First-principles data

- C$_{12}$H$_8$IN$_3$ (P-1, triclinic): r2SCAN+rVV10 m$_e$* 7.30 m_e
- Sr$_2$CrSnO$_6$ (P4/mmm, tetragonal): r2SCAN+U m$_e$* 21.00 m_e
- InAlCrF$_6$ (C2, monoclinic): r2SCAN+U m$_e$* 11.00 m_e
- TlPbNdBr$_6$ (P-31c, trigonal): r2SCAN+rVV10 m$_e$* 2.70 m_e
- CsCu5Se3 (Pmma): r2SCAN m$_e$* 0.41 m_e
- LiMnPuO$_6$ (P-31c, trigonal): r2SCAN m$_e$* 7.60 m_e
- SiNF (Pmn2$_1$, orthorhombic): r2SCAN+rVV10 m$_e$* 0.60 m_e
- Na$_2$AgRhF$_8$ (Cmmm, orthorhombic): r2SCAN m$_e$* 47.00 m_e
- Ba$_7$H$_{12}$I$_2$ (P-6, hexagonal): r2SCAN m$_e$* 1.40 m_e
- NaNdGa$_4$S$_8$ (Fddd, orthorhombic): r2SCAN m$_e$* 0.71 m_e
- C$_6$H$_{18}$N$_4$O$_6$ (P2$_1$/c, monoclinic): r2SCAN+rVV10 m$_e$* 8.30 m_e
- Ho5ErN6 (C2/m): r2SCAN m$_e$* 0.19 m_e